First-principles data

| compound | system | functional | remark | thermochemical onset at 0 K [eV] |
|---|---|---|---|---|
| the gas-phase dissociative ionization e⁻ + BH3(CO) → BH2(CO)⁺ + H + 2 e⁻ | - | r²SCAN-D4//ωB97X-D3(BJ) | not checked against measurements | 12.14 |
| gas-phase dissociative ionization e⁻ + Si(SiMe3)Cl3 → Si(SiMe3)Cl2⁺ + Cl + 2 e⁻ | - | ωB97M-V//ωB97X-D3(BJ) | not checked against measurements | 11.29 |
| gas-phase dissociative electron attachment e⁻ + HfCpCl2 → HfCpCl⁻ + Cl | - | CCSD(T)//ωB97X-D3(BJ) | not checked against measurements | 4.42 |
| the gas-phase dissociative ionization e⁻ + Al(acac)2 → Al(acac)⁺ + acac + 2 e⁻ | acac: acetylacetonato | B2GP-PLYP-D3(BJ)//ωB97X-D3(BJ) | not checked against measurements | 11.49 |
| the gas-phase dissociative electron attachment e⁻ + RuMeF → RuF + CH3⁻ | - | r²SCAN-D4//ωB97X-D3(BJ) | not checked against measurements | 2.68 |
| the gas-phase ion-pair formation e⁻ + SiPhCl2 → SiPhCl⁺ + Cl⁻ + e⁻ | - | ωB97M-V//ωB97X-D3(BJ) | not checked against measurements | 7.80 |
| ionizing collision of an electron with a free Si2H6 molecule producing Si2H5 + H⁺ + 2e | - | B2GP-PLYP-D3(BJ)//ωB97X-D3(BJ) | not checked against measurements | 17.27 |
| B(GeH3)Cl⁺ + Cl + 2e⁻ channel in electron ionization of gaseous B(GeH3)Cl2 | - | ωB97M-V//ωB97X-D3(BJ) | not checked against measurements | 11.85 |
| gas-phase ion-pair formation e⁻ + BEtCl2 → BCl2⁻ + C2H5⁺ + e⁻ | - | CCSD(T)//ωB97X-D3(BJ) | not checked against measurements | 11.04 |
| BO⁺ + O + 2e⁻ channel in electron ionization of gaseous BO2 | - | CCSD(T)//ωB97X-D3(BJ) | not checked against measurements | 18.44 |
| gas-phase dissociative electron attachment e⁻ + GeMe2Br2 → GeMeBr2 + CH3⁻ | - | r²SCAN-D4//ωB97X-D3(BJ) | not checked against measurements | 3.13 |
| gas-phase dissociative electron attachment e⁻ + SiH3(iPr) → SiH3 + iPr⁻ | - | ωB97M-V//ωB97X-D3(BJ) | not checked against measurements | 3.75 |
| AlI⁺ + F + 2e⁻ channel in electron ionization of gaseous AlFI | - | PBE0-D3(BJ)//ωB97X-D3(BJ) | not checked against measurements | 13.30 |
| gas-phase dissociative electron attachment e⁻ + SiH3(CH2Ph) → SiH2(CH2Ph)⁻ + H | - | r²SCAN-D4//ωB97X-D3(BJ) | not checked against measurements | 2.32 |
| gas-phase dissociative electron attachment e⁻ + BBr3(PMe3) → BBr2(PMe3)⁻ + Br | - | B2GP-PLYP-D3(BJ)//ωB97X-D3(BJ) | not checked against measurements | 3.54 |
| gas-phase dissociative ionization e⁻ + InMe(SH) → In(SH)⁺ + CH3 + 2 e⁻ | - | B2GP-PLYP-D3(BJ)//ωB97X-D3(BJ) | not checked against measurements | 9.24 |
| ion-pair production in the gas phase (e + SiCl2(NCO) → SiCl(NCO)⁺ + Cl⁻ + e) | - | ωB97M-V//ωB97X-D3(BJ) | not checked against measurements | 8.53 |
| ionizing collision of an electron with a free CoCl2Br molecule producing CoClBr + Cl⁺ + 2e | - | PBE0-D3(BJ)//ωB97X-D3(BJ) | not checked against measurements | 14.95 |
| dissociative attachment of a free electron to an isolated CuCl molecule producing Cu and Cl⁻ | - | ωB97M-V//ωB97X-D3(BJ) | not checked against measurements | 0.21 |
| ionizing collision of an electron with a free AsHBr2 molecule producing AsBr2 + H⁺ + 2e | - | CCSD(T)//ωB97X-D3(BJ) | not checked against measurements | 16.36 |
| gas-phase dissociative electron attachment e⁻ + ZrCl3(OEt) → ZrCl3⁻ + OEt | - | PBE0-D3(BJ)//ωB97X-D3(BJ) | not checked against measurements; a ground state's spin is unsure; a structure keeps a stray imaginary mode | 3.54 |
| CF3⁻ formation from Sb(CF3)2 by gas-phase DEA with loss of neutral Sb(CF3) | - | r²SCAN-D4//ωB97X-D3(BJ) | not checked against measurements | 0.54 |
| gas-phase dissociative ionization e⁻ + In(NMe3) → In⁺ + NMe3 + 2 e⁻ | - | ωB97M-V//ωB97X-D3(BJ) | not checked against measurements | 6.10 |
| ionizing collision of an electron with a free CHBrI2 molecule producing CHBrI + I⁺ + 2e | - | ωB97M-V//ωB97X-D3(BJ) | - | 12.18 |